First-principles data

gaseous VEt3(OH), name: triethyl(hydroxo)vanadium by ωB97X-D3(BJ) -> shortest V–C bond length (central atom to ligand) 2.004 Å, longest V(center)–C(ligand) distance 2.010 Å, V–O distance 1.779 Å, min ∠C-V-C 103 deg, θ_max(C–V–C) 109 deg, smallest carbon–vanadium–oxygen angle 107 deg